Computed values

* C15 PrOs2(331) slab: r²SCAN+rVV10 (remark: perhaps lowered by a distortion) specific surface energy 1.99 J/m²
* Sr3Bi2Si3S12(100) slab (space group Ia-3d, no. 230): r²SCAN+rVV10 (remark: may be polar) specific surface energy 0.73 J/m²
* K3TiS3(100) slab (space group Cmce, no. 64): DFT-r2SCAN specific surface energy 0.21 J/m²
* LaSc2TlN (space group P4/mmm), (001) surface: DFT-r2SCAN specific surface energy 0.73 J/m²
* TiTa3S6(310) slab (space group Pmma, no. 51): r²SCAN+rVV10 (remark: perhaps lowered by a distortion) specific surface energy 1.36 J/m²
* Pd3Pb3Bi4(061) slab (space group Cmcm, no. 63): DFT-r2SCAN specific surface energy 0.43 J/m²
* lanthanum oxytelluride (La2O2Te) (space group I4/mmm, no. 139), (001) face: DFT-r2SCAN specific surface energy 0.70 J/m²
* Sr3La3Sc3Ge2SiO18 (space group P3), (01-13) surface: DFT-r2SCAN specific surface energy 1.25 J/m²